Calculated properties

Within optB88-vdW//rev-vdW-DF2, adsorbed (CH3)2NNH2 on Mo(110) (cyclopentadienyl precoverage 2.3 nm⁻²) (lateral cell area: 1.75 nm²) (remark: the same calculation in rev-vdW-DF2 missed its lab check on clean surfaces) is found to have an adsorption energy (negative if bound) of -1.22 eV. The removal of one surface atom as SiF2(g) on Si(111), with one OH on each top Si atom, after replacing 5.2 OH per nm² by F (1.15 nm² cell) was studied in r2SCAN+rVV10 (remark: not checked against measurements; an upper bound), where its removal energy (at the easiest site found, with any ligands taken from the surface) equals 5.24 eV. Substitutional germanium on the gallium site in cubic Al3GaP4 (P-43m) (alloy with ordered site occupancies) was studied in DFT (r2SCAN), where its Bader charge of the Ge atom (defect charge +1) equals 0.79 e. Within rev-vdW-DF2, Ru(cyclo[CH2CHCHCHCHCH]) adsorbed on Ru(0001) precovered with 3.9 CO per nm² (lateral cell area: 1.02 nm²) is found to have a shortest bond from adsorbate Ru to surface Ru of 2.46 Å, a longest Ru-C bond length within the adsorbate of 2.27 Å and a longest C-C bond length within the adsorbate of 1.51 Å. Within harmonic transition-state theory on rev-vdW-DF2, the reaction Si2H6* → 2 SiH3* on Rh(111) precovered with 1.3 hfac per nm² (1.57 nm² cell, hfac: hexafluoroacetylacetonate) (remark: this method missed its lab check on clean surfaces' barriers; the path may rise further; only an estimate, as no saddle converged; further bonds break past the saddle) is found to have a log10 of the backward rate constant in s⁻¹ (300 °C, per site at unit coverages) of -29.7 and a log10 of the reaction probability per collision from the gas (300 °C, if the layer doesn't block it) of -3.3. interstitial H in amorphous InGaZnO4 of low density (4.75 g/cm³) (mean over sites) was studied in HSE06 (relaxed in HSE06) + transition-state theory with r2SCAN prefactors (remark: a learned potential made the glass; not checked against measurements; leaves out hops that are too fast for the theory, which lowers the mean), where its log10 of the lowest-barrier hop's rate per second (charge +1, the proton moves to another O, at 250 °C) equals 6.2 and its log10 of the lowest-barrier hop's rate per second (charge +1, the proton moves to another O, at 400 °C) equals 7.7. the cleavage of the Si–O bond in the Ti silicate model cluster SiF3-OTi(OH)3 by aqueous OH⁻ (3 additional explicit water molecules, 1 M etchant, associative mechanism) was studied in LC-ωPBE-D3(BJ)/SMD//B3LYP-D4 (remark: this method missed its lab check; the change with temperature is unreliable; the metal has fewer neighbors than in many solids, so may react far more easily than its film; the metal may hold too few waters; forms with a further bridge, which can be much lower, were left out), where its log10 of the Eyring rate per bond in s⁻¹ (80 °C, 1 mol/L of etchant) equals 4.6. Substitutional cobalt on the lanthanum site in A-type lanthana (N↑ − N↓ equivalent to 6 μB at q = +2 and 5 μB at q = +1) was studied in DFT (r2SCAN) (remark: the same atoms are lower as another defect; the spin is unsure; one charge would lose its carrier to a band; the host also self-traps holes; such energies were too low in their lab check), where its vertical photoionization energy (hole release from charge +2) equals 0.83 eV. The complex formed by substitutional aluminum on the zirconium site and substitutional yttrium on the zirconium site in HZO (HfZrO4) (Pc) (polar orthorhombic phase, Hf and Zr in alternate (001) planes, charge -1, spin 1/2, about C1 symmetry, nucleus: Y with 8 O at 2.14 to 3.04 Å, part of the defect, 2.58 Å from the atom with the most spin) was studied in hybrid DFT (HSE06) (remark: this charge is never the stable one), where its net spin on the atom (in its Voronoi cell) equals 0.001 electrons, its net p spin on the atom (in its PAW sphere) equals 0.002 electrons, its net d spin on the atom (in its PAW sphere) equals -0.001 electrons and its net f spin on the atom (in its PAW sphere) equals 0.001 electrons. A C atom (bonded to 3 H and Hf) of intact adsorbed HfCp2Me2 on dried a-SiO2 slab with a free OH coverage of 1.4 nm⁻² and strained Si exposed at the surface (adsorption density 0.69 nm⁻²) was studied in PBEsol ΔSCF on r2SCAN+rVV10 geometries (remark: its lab check passed, but had no case like this; one small patch, and a learned potential made the glass; the surface is metastable, as it has a lower form; partly dissociated, with a bond stretched by over 18%; at best metastable, as a reacted form is lower), where its core-level C 1s binding energy (from the vacuum level of the adsorbate-free surface, calibrated to one measured line) equals 290.06 eV. Within r2SCAN+rVV10, the reaction SbH2* → SbH* + H* (decomposition of an adsorbed fragment; the group's H moves to a surface Si atom that is three or more bonds from its site, and its Sb atom bonds to a surface Ge atom that is two bonds from its site) at the two atoms of one dimer (Si-SbH2 and Si-H) on Si0.5Ge0.5(001)-(2×1) at the Si in-plane lattice parameter (ε = −2.0%), otherwise clean (lateral cell area of 2.36 nm²) (remark: a bare dimer is flat rather than buckled in some state; a state with two lone dangling bonds may have a lower, spin-polarized form; one random arrangement of the alloy) is found to have a length of the new H-Si bond in the product of 1.49 Å and a length of the new Sb-Ge bond in the product of 2.77 Å. The reaction BCl3(g) → BCl2* + Cl* (dissociative adsorption; BCl2 goes to the Ge rest atom and Cl to the Ge adatom) at an adatom and the nearest rest atom (bare Ge and bare Ge) on clean Ge(111)-2×2 with adatoms (1.66 nm² cell) was studied in r2SCAN+rVV10, where its B-Ge distance at the transition state (a bond that the reaction forms) equals 2.08 Å, its Cl-Ge distance at the transition state (a bond that the reaction forms) equals 2.36 Å, its B-Cl distance at the transition state (a bond that the reaction breaks) equals 2.47 Å and its lower bound on the transition state's imaginary frequency equals 157 cm-1. Within PBE0-D3(BJ) on r2SCAN+rVV10 geometries, the reaction As-As + H2 → As-H + H-As of one molecule with one As-As bond in amorphous As2Se3 (at one 2.54 Å bond picked for a low product, with the attacked As bonded to 2 Se and 1 As, and the leaving As to 2 Se and 1 As at angles of 84° and 114° to the bond) (remark: a learned potential made the glass) is found to have a theoretical gap of the cell at Γ (before the molecule comes) of 2.58 eV, a theoretical gap of the cell at Γ (with the molecule beside it, before it reacts) of 2.54 eV and a theoretical gap of the cell at Γ (in the product) of 2.69 eV. Be on Ge's site in alpha-GeSe (Pnma) was studied in hybrid DFT (HSE06), where its distance from the Be atom to its nearest neighbour, Se (charge 0) equals 2.12 Å and its displacement of the Be atom from the lattice site (charge 0) equals 1.00 Å. an O dangling bond (backed by two Hf) with F in place of the O near the interface of amorphous HfO2 on monolayer MoS2 (1.2 Å into the amorphous HfO2 from interface 2) was studied in HSE06+D3(BJ) (remark: one site in one model; shallow levels aren't counted), where its stable charge across the gap of monolayer MoS2 equals 0.00 e. Within PBEsol on HSE06 geometries, the complex formed by substitutional nitrogen on the phosphorus site and the phosphorus vacancy in zinc-blende gallium(III) phosphide (F-43m) (charge 0, spin 1/2, about C1 symmetry, nucleus: P with 4 Ga at 2.35 to 2.38 Å, 6.16 Å from the atom with the most spin) (remark: this charge is never the stable one; the isotropic part lacks core polarization; in a test radical the isotropic part was over 25% off the all-electron value) is found to have an isotropic ³¹P hyperfine coupling a of 62.8 MHz and an axial ³¹P hyperfine coupling b (A∥ = a + 2b) of 6.72 MHz.